Relaxed structures from a DFT study of these cases:
- TiI4 adsorbed on a full inhibitor layer of (dimethylamino)trimethylsilane (bound by SiMe3(NMe2) + H* → SiC3H9* + C2H7N; 0.7 per nm²) on methylated amorphous SiO2 (a model of SiOCH), with 2.8 Si-CH3 and 1.4 OH per nm²
- the reaction O-H* + TiI4 → O-TiI3* + HI at a full inhibitor layer of (dimethylamino)trimethylsilane (bound by SiMe3(NMe2) + H* → SiC3H9* + C2H7N; 0.7 per nm²) on methylated amorphous SiO2 (a model of SiOCH), with 2.8 Si-CH3 and 1.4 OH per nm²
- the reaction O-[C3H9Si]* + TiI4 → O-TiI3* + [C3H9Si]I at a full inhibitor layer of (dimethylamino)trimethylsilane (bound by SiMe3(NMe2) + H* → SiC3H9* + C2H7N; 0.7 per nm²) on methylated amorphous SiO2 (a model of SiOCH), with 2.8 Si-CH3 and 1.4 OH per nm²

They can include metastable forms and reference structures, such as a clean host or a free molecule. Learned potentials proposed many of the starting structures, and made any amorphous part.

A slab (C7H28I4O56Si30Ti), relaxed in r2SCAN+rVV10 with the first 34 atoms held:
126
Lattice="12.0481 0 0 -0.1842 12.0409 0 0 0 27.5" pbc="T T F"
H 6.495 8.504 6
H 1.397 2.37 6.221
H 5.891 4.253 6.189
H 11.44 11.547 6.235
O 0.269 11.591 6.618
O 0.771 2.226 6.933
O 8.161 3.645 7.092
H 10.633 4.226 7.212
Si 6.606 3.958 7.436
Si 6.571 8.685 7.449
Si 0.771 0.764 7.654
O 7.192 10.182 7.743
H 2.94 4.14 7.884
Si 9.444 3.98 8.027
O 5.941 2.668 8.148
O 7.549 7.546 8.092
O 5.076 8.57 8.086
O 2.237 0.405 8.21
O 6.488 5.182 8.481
O 9.145 0.083 8.704
O 11.695 0.874 8.784
O 9.067 5.368 8.81
O 3.884 10.753 8.875
O 9.703 2.679 8.951
Si 7.654 6.183 8.968
Si 7.948 10.878 9
Si 3.326 0.06 9.347
Si 10.2 1.178 9.301
Si 4.285 9.267 9.312
O 8.806 9.659 9.647
O 2.968 8.441 9.835
O 6.863 11.426 10.101
O 5.329 9.28 10.562
O 2.308 11.819 10.685
Si 3.017 4.299 9.332
O 3.015 5.893 9.472
O 4.474 1.164 9.664
Si 5.369 2.514 9.672
O 4.385 3.745 9.991
O 1.804 3.602 10.154
O 7.298 6.467 10.513
Si 2.85 7.025 10.583
O 6.535 2.629 10.818
O 10.329 1.086 10.902
Si 9.203 9.476 11.21
O 1.412 6.793 11.297
O 11.728 3.262 11.545
O 10.688 10.011 11.458
O 4.132 7.038 11.59
Si 1.299 3.317 11.669
O 9.015 7.963 11.72
Si 7.098 11.465 11.715
Si 10.473 2.328 11.931
O 9.047 3.153 11.878
Si 7.665 7.093 11.949
Si 4.966 8.407 11.92
O 7.945 0.844 12.048
Si 7.585 2.407 12.04
Si 2.005 0.298 12.13
O 8.181 10.349 12.097
O 1.968 1.931 12.217
O 0.317 11.828 12.318
O 6.406 7.973 12.518
O 1.687 4.573 12.651
Si 1.161 6.12 12.759
Si 11.449 10.587 12.759
O 5.873 11.277 12.755
O 3.975 9.259 12.87
O 7.978 5.959 13.029
O 0.305 9.341 13.248
O 2.735 11.629 13.264
O 10.778 1.799 13.413
O 11.697 6.134 13.352
O 7.093 2.733 13.552
H 9.209 3.908 13.731
O 1.938 7.162 13.754
O 10.419 11.202 13.862
Si 3.351 10.291 13.957
Si 1.14 8.477 14.336
Si 5.966 11.245 14.422
Si 10.352 0.663 14.483
O 9.173 4.299 14.615
Si 8.488 5.783 14.567
H 7.046 9.098 14.654
O 8.794 0.937 14.802
H 8.265 10.359 14.773
Si 7.426 1.83 14.912
Si 11.277 6.502 14.921
O 9.689 6.839 14.925
O 2.257 9.51 14.879
O 6.245 0.719 14.964
O 4.522 10.727 14.955
C 7.249 10.093 15.052
H 6.22 5.478 15.437
O 0.043 7.875 15.364
H 11.426 4.185 15.742
C 7.096 6.059 15.732
H 6.816 7.115 15.718
O 11.257 0.838 15.788
I 3.541 3.336 15.966
H 0.828 5.131 16.121
C 11.786 5.16 16.068
H 7.176 10.046 16.141
C 7.406 2.742 16.499
H 6.634 3.507 16.525
H 10.952 9.869 16.62
H 8.367 3.204 16.714
H 7.358 5.801 16.759
H 1.576 11.54 16.818
H 11.416 5.352 17.078
H 9.448 10.602 17.181
Si 11.488 0.195 17.301
H 7.172 2.02 17.286
I 3.313 7.21 17.425
C 10.525 10.547 17.363
C 1.273 0.107 17.585
H 1.724 1.102 17.561
Ti 3.491 4.762 18.077
H 10.984 2.375 18.345
H 10.668 10.09 18.346
H 9.571 1.317 18.386
C 10.657 1.345 18.508
H 1.315 11.702 18.556
I 5.609 4.433 19.45
H 10.885 1.08 19.543
I 1.514 4.07 19.524

A slab (C7H28I4O56Si30Ti), relaxed in r2SCAN+rVV10 with the first 34 atoms held:
126
Lattice="12.0481 0 0 -0.1842 12.0409 0 0 0 27.5" pbc="T T F"
H 6.495 8.504 6
H 1.397 2.37 6.221
H 5.891 4.253 6.189
H 11.44 11.547 6.235
O 0.269 11.591 6.618
O 0.771 2.226 6.933
O 8.161 3.645 7.092
H 10.633 4.226 7.212
Si 6.606 3.958 7.436
Si 6.571 8.685 7.449
Si 0.771 0.764 7.654
O 7.192 10.182 7.743
H 2.94 4.14 7.884
Si 9.444 3.98 8.027
O 5.941 2.668 8.148
O 7.549 7.546 8.092
O 5.076 8.57 8.086
O 2.237 0.405 8.21
O 6.488 5.182 8.481
O 9.145 0.083 8.704
O 11.695 0.874 8.784
O 9.067 5.368 8.81
O 3.884 10.753 8.875
O 9.703 2.679 8.951
Si 7.654 6.183 8.968
Si 7.948 10.878 9
Si 3.326 0.06 9.347
Si 10.2 1.178 9.301
Si 4.285 9.267 9.312
O 8.806 9.659 9.647
O 2.968 8.441 9.835
O 6.863 11.426 10.101
O 5.329 9.28 10.562
O 2.308 11.819 10.685
Si 3.017 4.297 9.331
O 3.012 5.892 9.469
O 4.472 1.164 9.662
Si 5.367 2.514 9.669
O 4.386 3.746 9.99
O 1.806 3.595 10.15
O 7.307 6.462 10.516
Si 2.849 7.023 10.579
O 6.538 2.623 10.807
O 10.328 1.089 10.903
Si 9.201 9.483 11.213
O 1.407 6.792 11.289
O 11.729 3.265 11.54
O 10.678 10.032 11.484
O 4.135 7.032 11.583
Si 1.301 3.315 11.666
O 9.022 7.969 11.718
Si 7.091 11.469 11.714
Si 10.47 2.337 11.925
O 9.042 3.157 11.867
Si 4.972 8.398 11.918
Si 7.581 2.412 12.034
Si 7.68 7.09 11.951
Si 2.005 0.292 12.133
O 7.938 0.847 12.064
O 8.169 10.348 12.096
O 1.964 1.926 12.215
O 0.318 11.824 12.344
O 6.411 7.959 12.518
O 1.695 4.574 12.642
O 5.857 11.278 12.739
Si 1.163 6.119 12.753
Si 11.422 10.608 12.795
O 3.983 9.245 12.873
O 8.021 5.963 13.031
O 0.243 9.351 13.317
O 2.741 11.616 13.259
O 10.763 1.827 13.415
O 11.706 6.115 13.365
O 7.072 2.763 13.533
H 9.22 3.879 13.743
O 1.934 7.176 13.736
O 10.383 11.251 13.879
Si 3.356 10.28 13.955
Si 1.129 8.473 14.354
Si 5.961 11.257 14.405
Si 10.322 0.714 14.502
O 9.178 4.271 14.625
Si 8.513 5.766 14.573
H 7.071 9.128 14.695
H 8.278 10.408 14.699
O 8.773 1.025 14.844
O 6.221 0.736 14.932
Si 7.374 1.875 14.907
Si 11.314 6.458 14.948
O 2.26 9.502 14.877
O 4.53 10.718 14.949
O 9.724 6.793 14.974
C 7.278 10.145 15.032
H 6.23 5.469 15.398
O 0.081 7.824 15.401
H 11.452 4.133 15.741
C 7.098 6.054 15.704
H 6.822 7.11 15.656
O 11.233 0.884 15.803
H 0.889 5.043 16.085
C 11.845 5.096 16.065
H 7.255 10.155 16.125
C 7.208 2.795 16.485
H 6.272 3.354 16.518
H 8.037 3.47 16.679
H 7.329 5.826 16.745
H 10.934 10.014 16.764
H 0.6 10.419 16.868
H 11.507 5.285 17.087
H 7.173 2.048 17.281
C 11.672 10.59 17.329
Si 11.434 0.358 17.362
H 1.688 1.218 17.489
I 4.128 7.836 17.531
H 9.015 0.085 17.819
C 0.776 1.365 18.072
H 0.539 2.431 18.061
C 9.836 0.645 18.277
H 9.563 1.703 18.268
H 11.709 10.173 18.34
I 5.228 11.67 18.565
I 8.027 8.613 18.79
H 0.991 1.077 19.104
Ti 5.566 9.211 19.105
H 9.91 0.326 19.32
I 4.881 8.755 21.512

A slab (C7H28O56Si30), relaxed in r2SCAN+rVV10 with the first 34 atoms held:
121
Lattice="12.0481 0 0 -0.1842 12.0409 0 0 0 27.5" pbc="T T F"
H 6.495 8.504 6
H 1.397 2.37 6.221
H 5.891 4.253 6.189
H 11.44 11.547 6.235
O 0.269 11.591 6.618
O 0.771 2.226 6.933
O 8.161 3.645 7.092
H 10.633 4.226 7.212
Si 6.606 3.958 7.436
Si 6.571 8.685 7.449
Si 0.771 0.764 7.654
O 7.192 10.182 7.743
H 2.94 4.14 7.884
Si 9.444 3.98 8.027
O 5.941 2.668 8.148
O 7.549 7.546 8.092
O 5.076 8.57 8.086
O 2.237 0.405 8.21
O 6.488 5.182 8.481
O 9.145 0.083 8.704
O 11.695 0.874 8.784
O 9.067 5.368 8.81
O 3.884 10.753 8.875
O 9.703 2.679 8.951
Si 7.654 6.183 8.968
Si 7.948 10.878 9
Si 3.326 0.06 9.347
Si 10.2 1.178 9.301
Si 4.285 9.267 9.312
O 8.806 9.659 9.647
O 2.968 8.441 9.835
O 6.863 11.426 10.101
O 5.329 9.28 10.562
O 2.308 11.819 10.685
Si 3.018 4.298 9.33
O 3.013 5.893 9.469
O 4.473 1.164 9.662
Si 5.367 2.514 9.67
O 4.386 3.746 9.99
O 1.805 3.598 10.15
O 7.306 6.461 10.517
Si 2.848 7.024 10.58
O 6.534 2.622 10.814
O 10.326 1.089 10.903
Si 9.202 9.48 11.212
O 1.406 6.793 11.289
O 11.726 3.268 11.534
O 10.682 10.025 11.475
O 4.132 7.033 11.584
Si 1.297 3.317 11.664
O 9.02 7.966 11.718
Si 7.095 11.466 11.715
Si 10.467 2.339 11.922
O 9.038 3.159 11.865
Si 4.968 8.401 11.918
Si 7.581 2.409 12.038
Si 7.675 7.091 11.952
Si 2.004 0.295 12.132
O 7.94 0.844 12.064
O 8.175 10.347 12.097
O 1.961 1.929 12.213
O 0.316 11.827 12.335
O 6.408 7.963 12.516
O 1.687 4.575 12.643
O 5.865 11.27 12.745
Si 1.158 6.121 12.752
Si 11.429 10.604 12.783
O 3.977 9.251 12.868
O 8.005 5.967 13.039
O 0.26 9.352 13.299
O 2.737 11.62 13.26
O 10.763 1.827 13.41
O 11.7 6.126 13.362
O 7.083 2.751 13.544
O 1.932 7.174 13.737
H 9.208 3.889 13.753
O 10.391 11.242 13.87
Si 3.355 10.284 13.955
Si 1.134 8.477 14.348
Si 5.966 11.243 14.411
Si 10.339 0.705 14.494
O 9.166 4.283 14.634
Si 8.503 5.778 14.58
H 7.093 9.115 14.632
H 8.279 10.404 14.776
O 6.241 0.719 14.942
O 8.793 1.01 14.851
Si 7.392 1.858 14.915
Si 11.306 6.475 14.943
O 2.262 9.503 14.879
O 4.529 10.717 14.95
O 9.716 6.809 14.964
C 7.267 10.111 15.041
H 6.229 5.487 15.435
O 0.07 7.846 15.392
C 7.103 6.067 15.733
H 6.83 7.124 15.706
O 11.272 0.881 15.778
H 11.434 4.156 15.752
H 0.878 5.058 16.083
C 11.835 5.118 16.067
H 7.185 10.053 16.13
C 7.247 2.771 16.499
H 6.354 3.395 16.523
H 8.118 3.385 16.713
H 10.935 9.931 16.66
H 1.611 11.429 16.688
H 7.357 5.817 16.763
H 11.502 5.317 17.088
H 1.881 1.065 17.236
Si 11.6 0.25 17.275
H 7.142 2.021 17.286
H 9.496 10.73 17.297
C 1.398 0.101 17.414
C 10.579 10.634 17.417
H 9.839 1.565 18.402
H 11.376 2.433 18.413
H 10.763 10.183 18.396
H 1.509 11.798 18.408
C 10.918 1.447 18.527
H 11.102 1.109 19.549

A slab (C7H28I4O56Si30Ti), relaxed in r2SCAN+rVV10 with the first 34 atoms held:
126
Lattice="12.0481 0 0 -0.1842 12.0409 0 0 0 27.5" pbc="T T F"
H 6.495 8.504 6
H 1.397 2.37 6.221
H 5.891 4.253 6.189
H 11.44 11.547 6.235
O 0.269 11.591 6.618
O 0.771 2.226 6.933
O 8.161 3.645 7.092
H 10.633 4.226 7.212
Si 6.606 3.958 7.436
Si 6.571 8.685 7.449
Si 0.771 0.764 7.654
O 7.192 10.182 7.743
H 2.94 4.14 7.884
Si 9.444 3.98 8.027
O 5.941 2.668 8.148
O 7.549 7.546 8.092
O 5.076 8.57 8.086
O 2.237 0.405 8.21
O 6.488 5.182 8.481
O 9.145 0.083 8.704
O 11.695 0.874 8.784
O 9.067 5.368 8.81
O 3.884 10.753 8.875
O 9.703 2.679 8.951
Si 7.654 6.183 8.968
Si 7.948 10.878 9
Si 3.326 0.06 9.347
Si 10.2 1.178 9.301
Si 4.285 9.267 9.312
O 8.806 9.659 9.647
O 2.968 8.441 9.835
O 6.863 11.426 10.101
O 5.329 9.28 10.562
O 2.308 11.819 10.685
Si 3.024 4.284 9.321
O 3.033 5.88 9.461
O 4.473 1.162 9.664
Si 5.365 2.514 9.661
O 4.386 3.743 9.994
O 1.816 3.536 10.102
O 7.331 6.361 10.56
Si 2.854 7.018 10.56
O 6.551 2.65 10.762
O 10.363 1.097 10.901
O 1.393 6.772 11.225
Si 9.172 9.477 11.215
O 11.762 3.275 11.532
O 10.651 9.988 11.541
Si 1.328 3.284 11.628
O 4.116 7.05 11.589
O 8.995 7.945 11.642
O 9.078 3.206 11.716
Si 7.093 11.513 11.725
Si 10.474 2.377 11.898
Si 7.64 2.472 11.946
Si 4.978 8.4 11.928
O 7.963 0.895 11.993
Si 7.686 7.05 11.979
Si 1.962 0.264 12.117
O 8.139 10.351 12.101
O 1.957 1.896 12.218
O 0.277 11.795 12.314
O 6.415 7.938 12.503
O 1.793 4.551 12.554
Si 1.208 6.073 12.678
Si 11.397 10.596 12.835
O 5.885 11.388 12.803
O 4.059 9.261 12.939
O 2.652 11.541 13.234
O 11.766 5.963 13.313
O 8.088 6.12 13.252
O 10.723 1.874 13.405
O 7.154 2.879 13.431
O 0.187 9.341 13.43
O 1.939 7.164 13.65
H 10.137 8.379 13.913
O 10.392 11.285 13.915
H 8.536 9.093 14.02
Si 3.319 10.264 13.979
H 4.38 3.318 14.085
Si 1.109 8.385 14.37
Si 10.256 0.752 14.475
C 9.23 8.427 14.514
Si 5.841 11.493 14.47
O 8.672 0.969 14.685
Si 8.665 6.697 14.68
Si 7.401 1.996 14.799
O 6.102 1.016 14.903
I 4.401 4.744 14.851
O 2.256 9.415 14.887
Si 11.561 6.068 14.958
O 4.401 10.921 14.958
H 1.957 0.69 15.242
O 9.967 5.874 15.205
H 8.079 10.678 15.23
H 6.821 9.421 15.265
O 0.107 7.574 15.376
C 7.032 10.481 15.416
H 9.498 8.845 15.485
H -0.031 3.771 15.592
H 1.453 4.74 15.696
O 11.02 1.002 15.854
C 0.377 4.743 15.881
O 7.529 6.514 15.87
H 8.523 3.703 16.115
H 11.767 10.244 16.147
H 1.889 2.149 16.228
C 1.799 1.06 16.257
C 7.647 3.065 16.252
H 6.784 3.702 16.43
H 6.818 10.703 16.466
Si 0.147 0.534 16.927
H 2.619 0.674 16.868
H 0.219 4.873 16.954
H 7.813 2.45 17.139
I 4.489 7.916 17.098
C -0.146 10.725 17.118
Ti 6.843 6.96 17.44
H 0.753 10.306 17.574
H 11.047 10.442 17.737
H 11.822 2.482 18.4
C 11.82 1.397 18.529
I 8.385 8.694 18.529
H 10.84 1.106 18.914
I 6.667 5.071 19.158
H 0.516 1.151 19.291

A slab (C7H27I3O56Si30Ti), relaxed in r2SCAN+rVV10 with the first 34 atoms held:
124
Lattice="12.0481 0 0 -0.1842 12.0409 0 0 0 27.5" pbc="T T F"
H 6.495 8.504 6
H 1.397 2.37 6.221
H 5.891 4.253 6.189
H 11.44 11.547 6.235
O 0.269 11.591 6.618
O 0.771 2.226 6.933
O 8.161 3.645 7.092
H 10.633 4.226 7.212
Si 6.606 3.958 7.436
Si 6.571 8.685 7.449
Si 0.771 0.764 7.654
O 7.192 10.182 7.743
H 2.94 4.14 7.884
Si 9.444 3.98 8.027
O 5.941 2.668 8.148
O 7.549 7.546 8.092
O 5.076 8.57 8.086
O 2.237 0.405 8.21
O 6.488 5.182 8.481
O 9.145 0.083 8.704
O 11.695 0.874 8.784
O 9.067 5.368 8.81
O 3.884 10.753 8.875
O 9.703 2.679 8.951
Si 7.654 6.183 8.968
Si 7.948 10.878 9
Si 3.326 0.06 9.347
Si 10.2 1.178 9.301
Si 4.285 9.267 9.312
O 8.806 9.659 9.647
O 2.968 8.441 9.835
O 6.863 11.426 10.101
O 5.329 9.28 10.562
O 2.308 11.819 10.685
Si 3.032 4.286 9.321
O 3.053 5.883 9.446
O 4.472 1.16 9.661
Si 5.366 2.51 9.658
O 4.392 3.74 9.995
O 1.821 3.554 10.113
Si 2.863 7.013 10.55
O 7.333 6.362 10.56
O 6.561 2.632 10.747
O 10.361 1.103 10.903
O 1.398 6.759 11.206
Si 9.168 9.481 11.217
O 11.767 3.283 11.537
Si 1.335 3.29 11.637
O 4.121 7.042 11.586
O 8.998 7.947 11.643
O 10.64 10.005 11.555
O 9.072 3.206 11.709
Si 7.085 11.511 11.723
Si 10.474 2.388 11.895
Si 7.636 2.47 11.943
Si 4.978 8.396 11.925
O 7.954 0.889 12.026
Si 7.69 7.051 11.979
Si 1.962 0.263 12.12
O 8.128 10.346 12.103
O 1.955 1.895 12.215
O 0.273 11.805 12.33
O 6.414 7.934 12.504
O 1.804 4.554 12.573
Si 1.206 6.074 12.663
O 5.861 11.368 12.778
O 4.046 9.248 12.93
Si 11.374 10.621 12.854
O 2.651 11.534 13.234
O 11.759 5.97 13.286
O 8.094 6.117 13.25
O 10.711 1.899 13.407
O 7.131 2.905 13.412
O 0.159 9.364 13.458
O 1.927 7.175 13.633
H 10.149 8.363 13.907
O 10.355 11.325 13.916
H 8.548 9.068 14.032
Si 3.315 10.252 13.974
Si 1.095 8.389 14.365
Si 5.831 11.482 14.443
Si 10.239 0.796 14.492
C 9.25 8.406 14.519
Si 8.685 6.676 14.68
O 8.669 1.069 14.755
Si 7.34 2.029 14.788
O 6.079 1.004 14.858
Si 11.574 6.055 14.934
O 2.248 9.411 14.885
O 4.407 10.89 14.954
O 9.986 5.838 15.195
H 6.854 9.432 15.234
H 8.096 10.702 15.158
H 2.008 0.577 15.326
O 0.099 7.563 15.367
C 7.055 10.495 15.372
H 0.089 3.756 15.513
H 9.527 8.825 15.487
H 1.522 4.796 15.624
C 0.449 4.741 15.821
O 11.044 1.028 15.852
O 7.555 6.485 15.873
H 11.75 10.234 16.111
C 7.38 3.139 16.231
H 8.252 3.795 16.211
C 1.812 0.986 16.32
H 1.917 2.072 16.254
H 6.485 3.762 16.25
H 6.867 10.722 16.425
Si 0.129 0.504 16.942
H 0.301 4.837 16.898
H 2.6 0.614 16.981
I 4.479 7.785 17.015
C 11.824 10.697 17.097
H 7.411 2.561 17.155
Ti 6.855 6.947 17.433
H 0.627 10.247 17.614
H 10.917 10.43 17.645
H 11.835 2.436 18.447
I 8.329 8.75 18.507
C 11.795 1.349 18.553
H 10.797 1.084 18.911
I 6.745 5.097 19.204
H 0.465 1.064 19.325

A slab (C7H28O56Si30), relaxed in r2SCAN+rVV10 with the first 34 atoms held:
121
Lattice="12.0481 0 0 -0.1842 12.0409 0 0 0 27.5" pbc="T T F"
H 6.495 8.504 6
H 1.397 2.37 6.221
H 5.891 4.253 6.189
H 11.44 11.547 6.235
O 0.269 11.591 6.618
O 0.771 2.226 6.933
O 8.161 3.645 7.092
H 10.633 4.226 7.212
Si 6.606 3.958 7.436
Si 6.571 8.685 7.449
Si 0.771 0.764 7.654
O 7.192 10.182 7.743
H 2.94 4.14 7.884
Si 9.444 3.98 8.027
O 5.941 2.668 8.148
O 7.549 7.546 8.092
O 5.076 8.57 8.086
O 2.237 0.405 8.21
O 6.488 5.182 8.481
O 9.145 0.083 8.704
O 11.695 0.874 8.784
O 9.067 5.368 8.81
O 3.884 10.753 8.875
O 9.703 2.679 8.951
Si 7.654 6.183 8.968
Si 7.948 10.878 9
Si 3.326 0.06 9.347
Si 10.2 1.178 9.301
Si 4.285 9.267 9.312
O 8.806 9.659 9.647
O 2.968 8.441 9.835
O 6.863 11.426 10.101
O 5.329 9.28 10.562
O 2.308 11.819 10.685
Si 3.015 4.298 9.331
O 3.011 5.893 9.467
O 4.473 1.164 9.663
Si 5.367 2.515 9.67
O 4.384 3.746 9.989
O 1.803 3.598 10.153
O 7.305 6.464 10.516
Si 2.849 7.023 10.579
O 6.538 2.631 10.808
O 10.324 1.086 10.904
Si 9.201 9.484 11.214
O 1.407 6.791 11.289
O 11.729 3.257 11.542
O 10.677 10.034 11.484
O 4.136 7.031 11.581
Si 1.299 3.314 11.668
O 9.02 7.969 11.719
Si 7.09 11.468 11.715
Si 10.469 2.329 11.932
O 9.043 3.154 11.875
Si 4.97 8.399 11.917
Si 7.578 2.414 12.036
Si 7.676 7.092 11.95
Si 2.005 0.294 12.131
O 7.93 0.848 12.057
O 8.172 10.351 12.098
O 1.97 1.928 12.217
O 0.314 11.836 12.335
O 6.41 7.964 12.516
O 1.684 4.573 12.647
O 5.861 11.27 12.745
Si 1.156 6.12 12.752
Si 11.432 10.611 12.79
O 3.979 9.245 12.869
O 8.003 5.961 13.031
O 0.276 9.359 13.285
O 2.736 11.611 13.256
O 10.768 1.815 13.42
O 11.695 6.129 13.355
O 7.068 2.761 13.537
H 9.217 3.886 13.743
O 1.929 7.17 13.74
O 10.409 11.243 13.894
Si 3.355 10.277 13.955
Si 1.133 8.478 14.342
Si 5.959 11.252 14.412
Si 10.321 0.703 14.512
O 9.174 4.281 14.624
Si 8.5 5.77 14.572
H 7.063 9.121 14.684
O 8.763 1.001 14.81
H 8.272 10.395 14.752
O 6.214 0.734 14.931
Si 7.376 1.863 14.904
Si 11.296 6.486 14.932
O 2.264 9.497 14.879
O 9.705 6.811 14.954
O 4.525 10.718 14.951
C 7.263 10.128 15.052
H 2.21 0.911 15.37
H 6.23 5.452 15.425
O 0.058 7.857 15.38
H 11.431 4.172 15.748
C 7.094 6.047 15.72
H 6.805 7.1 15.685
O 11.16 0.89 15.848
H 1.697 2.543 15.8
H 0.872 5.083 16.085
C 11.829 5.136 16.062
H 7.209 10.111 16.144
C 1.864 1.538 16.195
C 7.25 2.766 16.495
H 6.332 3.351 16.552
H 8.101 3.411 16.688
H 0.691 10.497 16.695
H 7.349 5.809 16.753
H 2.679 1.594 16.921
Si 0.318 0.854 16.973
H 11.49 5.338 17.081
H 7.202 2.005 17.279
C 0.369 11.134 17.52
H 11.49 10.72 17.923
H 11.641 2.944 18.081
H 1.133 11.066 18.299
C 11.8 1.911 18.396
H 10.86 1.536 18.808
H 0.49 1.917 19.202

A slab (C7H28I4O56Si30Ti), relaxed in r2SCAN+rVV10 with the first 34 atoms held:
126
Lattice="12.0481 0 0 -0.1842 12.0409 0 0 0 27.5" pbc="T T F"
H 6.495 8.504 6
H 1.397 2.37 6.221
H 5.891 4.253 6.189
H 11.44 11.547 6.235
O 0.269 11.591 6.618
O 0.771 2.226 6.933
O 8.161 3.645 7.092
H 10.633 4.226 7.212
Si 6.606 3.958 7.436
Si 6.571 8.685 7.449
Si 0.771 0.764 7.654
O 7.192 10.182 7.743
H 2.94 4.14 7.884
Si 9.444 3.98 8.027
O 5.941 2.668 8.148
O 7.549 7.546 8.092
O 5.076 8.57 8.086
O 2.237 0.405 8.21
O 6.488 5.182 8.481
O 9.145 0.083 8.704
O 11.695 0.874 8.784
O 9.067 5.368 8.81
O 3.884 10.753 8.875
O 9.703 2.679 8.951
Si 7.654 6.183 8.968
Si 7.948 10.878 9
Si 3.326 0.06 9.347
Si 10.2 1.178 9.301
Si 4.285 9.267 9.312
O 8.806 9.659 9.647
O 2.968 8.441 9.835
O 6.863 11.426 10.101
O 5.329 9.28 10.562
O 2.308 11.819 10.685
Si 3.02 4.299 9.329
O 3.028 5.894 9.457
O 4.474 1.162 9.661
Si 5.366 2.512 9.668
O 4.386 3.744 9.991
O 1.805 3.603 10.15
O 7.309 6.463 10.517
Si 2.854 7.019 10.572
O 6.537 2.62 10.807
O 10.326 1.092 10.904
Si 9.203 9.483 11.213
O 1.406 6.776 11.266
O 11.732 3.266 11.54
O 10.678 10.038 11.488
O 4.137 7.029 11.578
Si 1.306 3.317 11.667
O 9.023 7.969 11.718
Si 7.091 11.467 11.715
Si 10.467 2.346 11.918
O 9.036 3.16 11.864
Si 4.971 8.397 11.916
Si 7.576 2.411 12.036
Si 7.678 7.093 11.952
Si 2.009 0.292 12.135
O 7.938 0.846 12.068
O 8.175 10.351 12.096
O 1.97 1.927 12.209
O 0.316 11.837 12.351
O 6.412 7.965 12.516
O 1.696 4.575 12.642
Si 1.159 6.121 12.737
O 5.863 11.268 12.745
Si 11.427 10.614 12.796
O 3.985 9.241 12.873
O 8.002 5.967 13.038
O 2.745 11.602 13.249
O 11.702 6.121 13.342
O 0.247 9.363 13.322
O 10.751 1.833 13.412
O 7.065 2.761 13.535
H 9.197 3.888 13.725
O 1.932 7.19 13.703
O 10.387 11.257 13.887
Si 3.358 10.273 13.958
Si 1.132 8.474 14.35
Si 5.962 11.25 14.411
Si 10.292 0.715 14.478
O 9.15 4.263 14.614
Si 8.513 5.769 14.574
H 8.275 10.376 14.698
H 7.049 9.119 14.752
O 6.214 0.734 14.925
O 8.764 1.029 14.855
Si 7.357 1.879 14.915
Si 11.317 6.45 14.933
O 9.728 6.796 14.949
O 2.268 9.491 14.879
O 4.533 10.708 14.952
C 7.277 10.142 15.056
O 0.089 7.812 15.39
H 6.27 5.43 15.473
C 7.128 6.045 15.747
H 6.822 7.094 15.714
O 11.208 0.896 15.81
H 11.248 4.169 15.827
H 0.836 4.842 15.885
C 11.825 5.07 16.03
H 4.213 6.217 15.969
H 2.48 6.482 16.133
H 7.275 10.187 16.148
I 2.586 1.706 16.253
C 7.194 2.778 16.504
H 6.27 3.356 16.541
C 3.355 6.064 16.629
H 8.037 3.427 16.723
H 3.196 4.99 16.753
H 7.413 5.812 16.773
Ti 0.317 0.901 17.143
H 11.699 5.345 17.079
H 7.13 2.014 17.283
H 3.307 9.216 17.444
H 5.015 8.784 17.495
C 4.065 8.699 18.034
I 0.321 10.547 17.995
Si 3.641 6.904 18.263
H 5.874 6.007 18.756
I 11.524 2.435 19.008
H 4.167 9.214 18.991
C 4.914 6.004 19.281
H 4.618 4.966 19.445
I 1.491 6.777 19.515
H 5.056 6.477 20.253
